Computed values

crystal & symmetry & case & functional & ionisation energy by G0W0 at the most stable face [eV] & electron affinity by G0W0 [eV] \\
\hline
ZnInGaS4 & I-4 & (100) surface & band alignment in G0W0 (on r²SCAN's bands) & 8.17 & 4.77 \\